## Pd2CoCuIn8 (I4/mmm)
r²SCAN+rVV10 results
remark: doubtful
energy of mixing from PdCoIn4 and PdCuIn4 in the P4/mmm structure: -8.621 meV/atom